Calculated properties

* alpha-aluminium oxide (space group R-3c), F in an interstitial position, net charge -1 e: r²SCAN distance from F to Al (the 2 nearest Al) 1.79 Å, stretching force constant between F and Al (the 2 nearest Al) 7.3 eV/Å², distance from F to O (the 6 nearest O) 2.18 Å, stretching force constant between F and O (the 6 nearest O) 9.7 eV/Å²